r²SCAN predicts that the (010) surface of orthorhombic ZrO$_{2}$ (Pca2$_{1}$, #29) (10.2-Å-thick slab) has an E$_{vac}$ − E$_{CBM}$ of 3.50 eV. In experiments on ZrO2 (phase not stated), the electron affinity is 2.4 eV.
r²SCAN gives trigonal ZnHgSeTe (P3m1, #156) a volume of 29.0 Å3/atom.
LDA gives a neutral Si-on-Zr antisite defect (SiZr) in zircon (ZrSiO$_{4}$) (36-atom supercell, elemental reference states) (remark: doubtful) a formation enthalpy of 6.77 eV.
PBE gives monoclinic Au$_{2}$PTe$_{3}$I$_{2}$ (Pm, #6) a volume of 30.6 Å3/atom.
PBEsol predicts that the (11-20) surface of rhombohedral NiPdSi$_{4}$ (R-3m, #166) (3.9-Å-thick slab) has a surface energy per unit area of 1.24 J/m2.
PBEsol gives the (101) surface of tetragonal Ni$_{2}$LaAs$_{2}$ (I4/mmm, #139) (7.6-Å-thick slab) a surface energy per unit area of 1.14 J/m2.
PBEsol gives tetragonal Zn$_{2}$C (P4$_{2}$/mnm, #136) a volume of 12.2 Å3/atom.
PW91 gives a neutral Cu self-interstitial (Cu$_{i}$) in tetragonal CuKO (I4/mmm, #139) (36-site supercell) a total spin magnetic moment of the cell of 1 μB and a maximum local spin moment of 0.403 μB.